First-principles data

triclinic InGa6P7 (P1, #1), substitutional Zn impurity at the Ga site (Zn_Ga) (site 2 of 3), 1 in every 12 substituted | BLYP+D3(BJ) (remark: doubtful: it includes the strain energy of another functional's geometry) | substitution energy 1.10 eV